Simulation summary

Nb4Co5Sb5 (I-4, No. 82) by r²SCAN → avg. Bader vol. (Nb) 14.8 Å3, avg. Bader vol. (Co) 14.7 Å3, avg. Bader vol. (Sb) 24.3 Å3
Mg5Hg3 (P6_3/mcm, No. 193) by r²SCAN (remark: metallic, and in good metals electrons carry most of the heat) → electron thermal conductivity ke at room temperature (WF law) 53 W m-1 K-1, B/G ratio 1.77, speed of longitudinal sound waves 3.45 km s⁻¹, shear-wave speed cs 1.96 km s⁻¹, average speed of sound 2.17 km s⁻¹, Debye temperature TD 233 K, minimum lattice contribution to the thermal conductivity 0.53 W m-1 K-1
PbFeBr5 (C2/c, No. 15) by r2SCAN+U+rVV10 → E_form -0.72 eV/atom
Ba2CuO2Br (R-3m) by r2SCAN+rVV10 → zz component of the Ba electric-field-gradient tensor in its principal axis system 14.9 ×10²¹ V/m², EFG asymmetry (Ba) 0.00, absolute value of the nuclear quadrupole coupling constant of barium 85.2 MHz, position of the highest-frequency peak in the barium NQR spectrum 42.6 MHz, zz component of the Cu electric-field-gradient tensor in its principal axis system -10.5 ×10²¹ V/m², EFG asymmetry (Cu) 0.00
HfTaSi (I4/mmm, No. 139) by r²SCAN → absorptive part ε2 of the interband dielectric function averaged from 800 to 2500 nm 31
BaPdInSn (R3m, No. 160) by r²SCAN → 11 component of the elastic stiffness tensor in Voigt notation 89.0 GPa, 12 component of the elastic stiffness tensor in Voigt notation 43.1 GPa, 13 component of the elastic stiffness tensor in Voigt notation 34.2 GPa, 33 component of the elastic stiffness tensor in Voigt notation 59.4 GPa, 44 component of the elastic stiffness tensor in Voigt notation 21.4 GPa, 14 component of the elastic stiffness tensor in Voigt notation -3.6 GPa
VPd5Zn4 (P4/mmm, No. 123) by r²SCAN → ρλ along the worst axis 23.6 ×10⁻¹⁶ Ω m²
LiYMgCl6 (P-31c) by r²SCAN → E_form -2.33 eV/atom